When Be₃Ru (I4/mmm) is calculated with DFT-r2SCAN, the net magnetic moment is 0.00 μB/atom.